{"formula": "hexagonal gallium mononitride", "case": "silicon substitutional on nitrogen (Si_N), net magnetization 0 μB (q = +5), 1 μB (q = +4)", "xc": "DD-r2SCAN", "remark": "it has rearranged away from the named sites; one charge is never the lowest (negative U); the same atoms are lower as another defect; an unsure charge correction; such values missed their lab check", "Franck–Condon shift d_FC in charge state +5, from the geometry of charge state +4 [eV]": 0.73, "mean number of phonons emitted (Huang–Rhys factor) on relaxing in charge state +5 from the charge +4 geometry": 33, "ħω_eff, charge state q = +5, along the +5/+4 configuration coordinate [meV]": 19, "Franck–Condon shift d_FC in charge state +4, from the geometry of charge state +5 [eV]": 1.16, "mean number of phonons emitted (Huang–Rhys factor) on relaxing in charge state +4 from the charge +5 geometry": 49, "ħω_eff, charge state q = +4, along the +5/+4 configuration coordinate [meV]": 21}
{"formula": "monoclinic hafnium(IV) oxide", "case": "interstitial silver (Ag_i), net magnetization 0 μB (q = +1), 1 μB (q = 0)", "xc": "DFT (r2SCAN)", "remark": "one charge is never the lowest (negative U); from an extrapolated curve; such values missed their lab check", "Franck–Condon shift d_FC in charge state 0, from the geometry of charge state +1 [eV]": 0.84, "mean number of phonons emitted (Huang–Rhys factor) on relaxing in charge state 0 from the charge +1 geometry": 24}
{"formula": "diamond cubic Si", "sg": "Fd-3m", "case": "B on Si's site next to interstitial Ni, net spin 1 μB at charge 0 and 0 μB at charge -1", "xc": "DD-r2SCAN", "remark": "such values missed their lab check", "Franck–Condon shift d_FC in charge state 0, from the geometry of charge state -1 [eV]": 0.12, "mean number of phonons emitted (Huang–Rhys factor) on relaxing in charge state 0 from the charge -1 geometry": 6.4, "ħω_eff, charge state q = 0, along the 0/-1 configuration coordinate [meV]": 19, "Franck–Condon shift d_FC in charge state -1, from the geometry of charge state 0 [eV]": 0.10, "mean number of phonons emitted (Huang–Rhys factor) on relaxing in charge state -1 from the charge 0 geometry": 5.4, "ħω_eff, charge state q = -1, along the 0/-1 configuration coordinate [meV]": 18}
{"formula": "beta-trisilicon tetranitride", "case": "sulfur substitutional on nitrogen (S_N), N site, CN = 3 (Si), d_avg = 1.73 Å, M = 1 μB (q = 0), 0 μB (q = -1)", "xc": "DFT (r2SCAN)", "remark": "one charge is never the lowest (negative U); such values missed their lab check", "Franck–Condon shift d_FC in charge state 0, from the geometry of charge state -1 [eV]": 1.22, "mean number of phonons emitted (Huang–Rhys factor) on relaxing in charge state 0 from the charge -1 geometry": 26, "ħω_eff, charge state q = 0, along the 0/-1 configuration coordinate [meV]": 41, "Franck–Condon shift d_FC in charge state -1, from the geometry of charge state 0 [eV]": 1.32, "mean number of phonons emitted (Huang–Rhys factor) on relaxing in charge state -1 from the charge 0 geometry": 26, "ħω_eff, charge state q = -1, along the 0/-1 configuration coordinate [meV]": 46}